DFT results

formula  space group  case  functional  remark  result
Na2CdMnCl6  R3  -  r²SCAN+U  -  conduction-band density-of-states effective mass 0.51 m₀; N_C (300 K) 9.1e+18 cm^-3; spacing of the two lowest conduction bands in the spin channel of the CBM 0.59 eV; hole effective mass 1.6 m₀; density of states effective mass of holes 2.7 m₀; VB effective density of states at 300 K 1.1e+20 cm^-3
C10H14Cu2N4O8  P-1  -  r²SCAN+rVV10 shifted to the HSE06 gap  -  energy at which direct absorption first reaches 1 per micrometre 4.13 eV; calculated absorption onset energy minus bandgap 0.04 eV; energy at which direct absorption first reaches 10 per micrometre 4.14 eV; direct-transition absorption coefficient α(589 nm) 0.00 per μm; limiting efficiency of a 0.5-micrometre-thick solar cell based on the direct absorption spectrum 0.0 %
Mg2SnO4  P4122  -  r²SCAN shifted to the HSE06 gap  -  energy at which direct absorption first reaches 1 per micrometre 4.92 eV; calculated absorption onset energy minus bandgap 0.17 eV; energy at which direct absorption first reaches 10 per micrometre 5.49 eV; direct-transition absorption coefficient α(589 nm) 0.00 per μm; limiting efficiency of a 0.5-micrometre-thick solar cell based on the direct absorption spectrum 0.0 %
Sc6MgCu5  Cmmm  -  DFT (r2SCAN)  -  enthalpy of formation -0.20 eV per atom
BiMgO(AsO4)  P-1  -  DFT (r2SCAN)  -  r2SCAN gap without SOC 4.07 eV
TiSn4O10  P-1  119Sn Mössbauer spectrum  DFT (r2SCAN)  -  average Mössbauer isomer shift (IS) referenced to CaSnO3 or SnO2 0.05 mm/s
CoNi14Ru  Amm2  -  DFT (r2SCAN)  -  V/N 10.8 Å3/atom
ordered Hf2BiSb0.5As0.5  P-3m1  -  DFT (r2SCAN)  -  V/N 23.7 Å3/atom
Pt5AgP  P4/mmm  -  DFT (r2SCAN)  metallic, and in good metals electrons carry most of the heat  electron thermal conductivity at 300 K via the Wiedemann–Franz relation (PBEsol including spin–orbit interaction) 27 W/(m·K); K/μ 3.88; longitudinal elastic wave velocity (v_l) 4.18 km s⁻¹; sound velocity v_T (shear mode) 1.83 km s⁻¹; Debye velocity 2.07 km s⁻¹; Debye temperature T_D 247 K; minimum lattice thermal conductivity 0.70 W/(m·K)
Ba3Y2WO9  Immm  -  DFT (r2SCAN)  -  nearest-neighbour W–O distance 1.93 Å; nearest-neighbour Y–O distance 2.11 Å; nearest-neighbour Ba–O distance 2.86 Å
MnIn2SnCl6  R-3  -  r²SCAN+U+rVV10  -  energy above the hull (EAH) 65 meV atom⁻¹; calculated density 3.67 g cm⁻³; formation energy with SOC -1.166 eV per atom
WRu3  P-6m2  -  DFT (r2SCAN)  -  density of states at the Fermi level 0.98 per eV per atom